When the (100) surface of EuAl4 (I4/mmm) (4.3 Å film) is calculated with MACE-MPA-0 (machine-learned potential), the surface formation energy is 0.96 J m-2.
We ran SevenNet-0 (machine-learned potential) on a Sc$_2$Se$_2$Te(100) slab (No. 119) (t$_{film}$ = 8.2 Å) and found that its surface formation energy is 0.24 J m-2.
We ran MACE-MPA-0 (machine-learned potential) on the (100) surface of IrO2 (P42/mnm) (11.4 Å film) and found that its surface formation energy is 1.75 J m-2.
When a TlAlPAs(11$\bar{2}$0) slab (No. 156) (t$_{film}$ = 4.1 Å) is calculated with optB88-vdW (remark: doubtful: it includes the strain energy of another functional's geometry), the surface formation energy is 0.54 J m-2.
We ran PET-OMat-S (machine-learned potential) on a rock salt YbS(001) slab (t$_{film}$ = 14.1 Å) and found that its surface formation energy is 0.41 J m-2.
When the (001) surface of Pt (Fm-3m) (6.0 Å film) is calculated with EAM (force field), the surface formation energy is 2.15 J m-2. As measured, Pt (Fm-3m) has a mean surface energy of 2.28 J/m² (solid at melting point).
When a TaN(10$\bar{1}$0) slab (No. 194) (t$_{film}$ = 5.0 Å) is calculated with SevenNet-0 (machine-learned potential), the surface formation energy is 1.36 J m-2.
When the (001) surface of PbWS4 (I41/a) (7.8 Å film) is calculated with r2SCAN (remark: doubtful: it includes the strain energy of another functional's geometry), the surface formation energy is 0.09 J m-2.
We ran r2SCAN on the (001) surface of Ti2WSi6 (C222) (12.9 Å film) (remark: doubtful: it includes the strain energy of another functional's geometry) and found that its surface formation energy is 2.08 J m-2.
When an InScO$_3$(11$\bar{2}$0) slab (No. 161) (t$_{film}$ = 5.4 Å) is calculated with PBEsol, the surface formation energy is 1.26 J m-2.
We ran PET-OMAD-S (machine-learned potential) on the (110) surface of TiRu2Al (P4/mmm) (4.3 Å film) and found that its surface formation energy is 2.47 J m-2.
We ran PBEsol on an In$_3$GaN$_4$(010) slab (No. 8) (t$_{film}$ = 3.4 Å) and found that its surface formation energy is 1.18 J m-2.
When an In$_3$NPAs(11$\bar{2}$0) slab (No. 156) (t$_{film}$ = 4.0 Å) is calculated with PBE, the surface formation energy is 0.29 J m-2.
When an AgCuIn$_4$(100) slab (No. 97) (t$_{film}$ = 6.9 Å) is calculated with SevenNet-0 (machine-learned potential), the surface formation energy is 0.39 J m-2.
When the (010) surface of Na2AgIn3S6 (C2/m) (5.7 Å film) is calculated with r2SCAN, the surface formation energy is 0.65 J m-2.
We ran PET-OMAD-S+D3(BJ) (machine-learned potential) on an α-cristobalite GeO$_2$(001) slab (t$_{film}$ = 9.1 Å) and found that its surface formation energy is 1.72 J m-2.